Calculated properties

According to DFT-HSE06, Al₂WO₆ in P-31m has a calculated minimum direct band gap of 4.27 eV and a calculated band gap with SOC of 3.71 eV.
At the HSE06+D3 level, lithium hexafluorobismuthate (LiBiF₆) in R-3 shows a calculated minimum direct band gap of 4.87 eV, a calculated band gap with SOC of 4.88 eV, a density of 5.47 g cm⁻³ and an E_hull (compound itself excluded from the hull) of 52 meV atom⁻¹.
According to DFT-HSE06, Be₃SiPS₂Br₃ in I2₁2₁2₁ has a calculated minimum direct band gap of 3.99 eV and a calculated band gap with SOC of 3.86 eV.
At the r²SCAN+U level, MnIn(PO₄)₂ in P-1 shows a calculated minimum direct band gap of 1.63 eV.
According to DFT-HSE06, LiCaAs in P4/nmm has a calculated minimum direct band gap of 1.77 eV and a calculated band gap with SOC of 1.59 eV.
According to DFT-HSE06, Dy₇As₃Se₆ in P-31m (remark: 4f levels left out) has a calculated minimum direct band gap of 1.89 eV and a calculated band gap with SOC of 0.69 eV.
As measured, Th3N4 (α, R-3m) has a density of 10.5 g/cm³. At the DFT-HSE06 level, trithorium tetranitride (Th₃N₄) in I-43d shows a calculated minimum direct band gap of 2.79 eV, a density of 11.36 g cm⁻³ and an E_hull (compound itself excluded from the hull) of 111 meV atom⁻¹.
At the DFT-HSE06 level, Al₂HfO₅ in Cmcm shows a calculated minimum direct band gap of 6.84 eV, a density of 5.87 g cm⁻³ and an E_hull (compound itself excluded from the hull) of 85 meV atom⁻¹.
At the DFT-r2SCAN level, Al3Mo7N12 in P312 shows a calculated minimum direct band gap of 0.42 eV.
At the DFT-HSE06 level, CaIn₂As₂ in P6₃/mmc shows a calculated minimum direct band gap of 0.47 eV and a calculated band gap with SOC of 0.45 eV.
According to DFT-HSE06, Ca₃Y₂SiS₄ in C2/m has a calculated minimum direct band gap of 0.76 eV and a calculated band gap with SOC of 0.68 eV.
At the DFT-HSE06 level, Sr9Y2Bi2Se9 in C2/m shows a calculated minimum direct band gap of 1.68 eV and a calculated band gap with SOC of 1.16 eV.